Crystal, Space group, Theory, Result
CsCoMo2O8, C2/m, HSE06 hybrid DFT, computed direct band gap 3.94 eV; computed band gap including spin-orbit coupling 3.91 eV
Ba2Pd4SbAs3, P-4m2, r2SCAN meta-GGA, density 7.91 g/cc
SrMg2ZnGa, I4mm, r2SCAN meta-GGA, enthalpy of formation -0.3 eV/atom
MnP2O7, P63/m, r2SCAN+U, B/G ratio 1.36; speed of longitudinal sound waves 7.17 km s⁻¹; S-wave velocity VS 4.37 km s⁻¹; average sound velocity 4.83 km s⁻¹; ΘD 624 K; minimum lattice thermal conductivity 1.7 W/mK